According to RPBE//rev-vdW-DF2, SiH3SiH* → SiH3* + SiH* on Si-terminated Mo5Si3(110) (remark: not checked against measurements) has a ΔE_rxn (species adsorbed separately) of -0.50 eV.
At the RPBE//rev-vdW-DF2 level, F transfer from adsorbed Al(N(CH3)2)2F to the Al-terminated Al3Ta(110) surface to leave adsorbed Al(N(CH3)2)2 (remark: this method puts whole depositions too far uphill) shows a ΔE_rxn (species adsorbed separately) of 0.64 eV.
At the rev-vdW-DF2//r2SCAN+rVV10 level, the reaction O-H* + RuO4 → O-RuO3(OH)* on hydroxylated m-ZrO2(-111) slab carrying 4.5 bridging OH per nm² (1.33 nm² supercell) (remark: not checked against measurements; other bonds change too) shows an energy of the adsorbed products relative to the separated reactants of -0.91 eV.
At the optB88-vdW//rev-vdW-DF2 level, splitting of chemisorbed SiClI into adsorbed SiI and a chlorine adatom on Si-terminated Mo3Si(110) (remark: not checked against measurements) shows a ΔE_rxn (species adsorbed separately) of 0.17 eV.
According to optB88-vdW//rev-vdW-DF2, the reaction CCHCHC(C)C* → CCHCHCC* + C* on Ir(211) (remark: not checked against measurements) has a ΔE_rxn (species adsorbed separately) of 0.01 eV.
According to rev-vdW-DF2, the reaction NH3* → NH2* + H* on Mo(110) precovered with 8.0 O per nm² (1.12 nm² cell) (remark: not checked against measurements) has a ΔE_rxn (species adsorbed separately) of -0.33 eV.
At the optB88-vdW//rev-vdW-DF2 level, Al(Me-amd)(CH3)2(a) → Al(CH3)2(a) + Me-amd(a) over Al3Sc(111) with Al/Sc termination (Me-amd: N,N'-dimethylacetamidinate) (remark: this method puts whole depositions too far uphill) shows a ΔE_rxn (species adsorbed separately) of -0.23 eV.
At the rev-vdW-DF2 level, COOH(a) → COH(a) + O(a) on the Pt(111) facet (remark: not checked against measurements) shows a ΔE_rxn (species adsorbed separately) of 0.58 eV.
According to r2SCAN+rVV10, the reaction Mo(CO)6 → Mo(CO)5* + CO on amorphous SiO2 with 4.1 Si-CH3 per nm² (1.45 nm² cell) (remark: not checked against measurements; may include the release of crowding strain; one patch of a glass that a learned potential made; the slab may have a lower form) has an energy of the adsorbed products relative to the separated reactants of 0.52 eV, a net reaction energy with reactants and products at infinite separation of 0.71 eV and a gaseous product desorption energy of 0.19 eV.
According to rev-vdW-DF2, the reaction Ti(CH3)2(Cp)* → Ti(CH3)(Cp)* + CH3* on N/Ti-terminated TiN(100) (remark: this method puts whole depositions too far uphill) has a ΔE_rxn (species adsorbed separately) of 0.66 eV.
According to r2SCAN+rVV10//rev-vdW-DF2, the reaction NH3* + Cl* → NH2* + HCl* on Co(0001) (remark: not checked against measurements) has a ΔE_rxn (species adsorbed separately) of 1.91 eV.
According to r2SCAN+rVV10, the reaction [CHO2]* + HfCp(NMe2)3 → NMe2* + [CHO2]Hf(C5H5)(NMe2)2* (HfCp(NMe2)3 = (cyclopentadienyl)tris(dimethylamido)hafnium) at a full inhibitor layer of HCOOH (bound by HCOOH → CHO2* + ½ H2; 6.7 per nm²), less one molecule per cell, on bare Cu(111) surface (1.48 nm² supercell) (remark: not checked against measurements) has an energy of the adsorbed products relative to the separated reactants of -1.35 eV.
According to r2SCAN+rVV10//rev-vdW-DF2, the CH3C(O)NCH2 + O → CH3C(O)NCH + OH reaction with all species adsorbed on Rh(111) (remark: not checked against measurements; the slab's lower magnetic state isn't used) has a ΔE_rxn (species adsorbed separately) of 0.30 eV.
At the RPBE//rev-vdW-DF2 level, the step with initial state cyclo[C(C(CH3)2)CHCHC(CH3)(O)CHCH]* and final state cyclo[C(C(CH2)(CH3))CHCHC(CH3)(O)CHCH]* + H* on Ru (10-11) (remark: not checked against measurements) shows a ΔE_rxn (species adsorbed separately) of -0.39 eV.
According to r2SCAN+rVV10, the etch step (*N)2SiF2 + HF(g) + MeOH(g) → (*N)SiF3 + *NH + CH3OH(g) (HF breaking the Si-N back bond, with MeOH as the proton's relay; once the site has reacted with 1 HF; the site also has a dative bond to *NH2) on NH2/NH-terminated β-Si3N4(0001) (6.0 NH2/nm², 6.0 NH/nm²) (1.50 nm² surface cell) (remark: not checked against measurements; other bonds change too) has a ΔE on going from isolated reactants to isolated products at the preferred site among those tested of -1.47 eV.
According to HSE06-D3(BJ)//r2SCAN+rVV10, the reaction H* + H* → H2(g) (recombinative desorption) at the two atoms of one dimer (Ge-H and Ge-H) on H-covered Si(001)-2×1 (2.36 nm² cell) (remark: not checked against measurements) has a reaction energy with products at infinite separation of 1.54 eV, a ΔE_rxn (adsorbed products, before desorption) of 1.44 eV and a ΔE_des of the gaseous product of 0.09 eV.
At the PBE0-D3(BJ) on r2SCAN+rVV10 geometries level, the reaction Si-O + H2 → Si-H + H-O of one molecule with one Si-O bond in Si2N2O glass (for one representative 1.64 Å Si–O bond, attacked Si coordinated by 1 O and 3 N, leaving O by 2 Si, Si–O–Si angle 157°) (remark: the same calculation in r2SCAN+rVV10 missed its lab check on reaction energies; a learned potential made the glass) shows an energy of reaction from the separated gas molecule and glass, negative when energetically favored of 1.63 eV.
According to r2SCAN+rVV10//rev-vdW-DF2, the reaction P2* → 2 P* on Si-terminated MnP-type RhSi(011) (axes b < a < c) (remark: not checked against measurements) has a ΔE_rxn (species adsorbed separately) of -0.36 eV.
According to r2SCAN+rVV10//rev-vdW-DF2, the reaction Al(CH3)2ClI* → Al(CH3)2Cl* + I* on Al-terminated Al3Ti(110) (remark: this method puts whole depositions too far uphill; an adsorbate has partly split) has a ΔE_rxn (species adsorbed separately) of -0.05 eV.
At the optB88-vdW//rev-vdW-DF2 level, the reaction cyclo[CCCHCHCH]* → CCHCHCHC* on Ru/Si-terminated CsCl-type RuSi(110) (remark: not checked against measurements) shows a ΔE_rxn (species adsorbed separately) of -0.06 eV.
According to rev-vdW-DF2//r2SCAN+rVV10, the reaction SiH3* → SiH2* + H* (decomposition of an adsorbed fragment; the group's H moves to a surface Si atom that is three or more bonds from its site, and its Si atom bonds to a surface Si atom that is two bonds from its site) at the two atoms of one dimer (Si-SiH3 and Si-H) on otherwise clean (2×1)-Si(001) with a lone C atom right below the active site (2.36 nm² surface cell) (remark: not checked against measurements) has a reaction energy for forming the product at the most favourable site found of -1.27 eV.
At the optB88-vdW//rev-vdW-DF2 level, the surface step Co(CH2CHCH2)(CO)3* + H* ⟶ Co(CO)3* + CH3CHCH2* on CoSi2(111) terminated by Si (remark: this method puts whole depositions too far uphill; an adsorbed state has a lower form, perhaps behind a barrier) shows a ΔE_rxn (species adsorbed separately) of -1.38 eV.
At the r2SCAN+rVV10 level, the reaction Si-C + NH3 → Si-NH2 + H-C of one molecule with one Si-C bond in a-SiOC (9 at.% C, H-free, Si42C10O64 supercell) (scission of one typical 1.89 Å bond, first shell of attacked Si: 2 O + 2 C, of departing C: 4 Si, Si–C–Si angles involving this bond 84°, 103° and 112°) (remark: this method missed its lab check on reaction energies; the glass is a bond-switching model; other bonds change too) shows an energy of reaction from the separated gas molecule and glass, negative when energetically favored of 0.87 eV.
At the HSE06-D3(BJ)//r2SCAN+rVV10 level, the reaction O-H* + Ru(C6H6)(chd) → O-Ru(chd)(C6H6·H)* (Ru(C6H6)(chd) = (benzene)(1,3-cyclohexadiene)ruthenium) on amorphous TiO2 surface bearing 4.1 OH groups per nm² (1.46 nm² supercell) (remark: not checked against measurements; one patch of a glass that a learned potential made) shows a ΔE_rxn (separated reactants → adsorbed products, surface annealed) of -1.00 eV.
According to PBE0-D3(BJ) on r2SCAN+rVV10 geometries, the reaction Al-O + HF → Al-F + H-O of one molecule with one Al-O bond in Al2O3 glass (for one representative 1.79 Å Al–O bond, attacked Al coordinated by 4 O, leaving O by 3 Al, at 125° and 134° to the breaking bond) (remark: the same calculation in r2SCAN+rVV10 missed its lab check on reaction energies; a learned potential made the glass; other bonds change too; the search is unsure in glasses with a metal; the molecule falls apart with no barrier; the attacked bond doesn't fully break) has an energy of reaction from the separated gas molecule and glass, negative when energetically favored of -0.84 eV.
According to HSE06-D3(BJ)//r2SCAN+rVV10, the etch step F2(g) → F (on a further Si and a further Si) + F (on the site's own Si), with the surface's Si-Si parted (the first reaction of F2 near the Si-Si dimer bond of (*Si)2(*SiH)SiH) on (2×1) Si(100) with H on every dimer atom, one each (1.18 nm² surface cell) (remark: not checked against measurements) has a reaction energy from the separated reactants to the product of -5.69 eV.
According to RPBE//rev-vdW-DF2, the transfer of one CH3 group from adsorbed Al(Me-amd)(CH3)2 to the Al/Rh-terminated RhAl(110) surface to leave adsorbed Al(Me-amd)(CH3) (Me-amd: N,N'-dimethylacetamidinate) (remark: this method puts whole depositions too far uphill) has a ΔE_rxn (species adsorbed separately) of -0.50 eV.
At the rev-vdW-DF2 level, the MoSi2(110) surface step CH3N(a) → CH2N(a) + H(a) (tetragonal phase, Mo/Si-terminated) (remark: not checked against measurements) shows a ΔE_rxn (species adsorbed separately) of 0.33 eV.
At the optB88-vdW//rev-vdW-DF2 level, WCl3(a) → WCl2(a) + Cl(a) on the W(110) facet (remark: this method puts whole depositions too far uphill) shows a ΔE_rxn (species adsorbed separately) of -0.84 eV.
At the r2SCAN+rVV10 level, the reaction Si-C + HF → Si-F + H-C of one molecule with one Si-C bond in amorphous SiOCN (hydrogen content 11 at.%, cell composition Si40O40N18C10H14) (lowest of all such bonds tested) (remark: this method missed its lab check on reaction energies; the glass is a bond-switching model) shows an energy of reaction from the separated gas molecule and glass, negative when energetically favored of -3.55 eV.
At the rev-vdW-DF2 level, the reaction ZrI3* → ZrI2* + I* on Si-terminated ZrSi2(021) (axes c < a < b) (remark: this method puts whole depositions too far uphill) shows a ΔE_rxn (species adsorbed separately) of -0.17 eV.
According to rev-vdW-DF2, bond scission in Mo(C6H6)(NH2)* to give Mo(C6H6)* and NH2* on a β-Mo2N(001) slab terminated by Mo and N atoms (remark: this method puts whole depositions too far uphill) has a ΔE_rxn (species adsorbed separately) of 0.33 eV.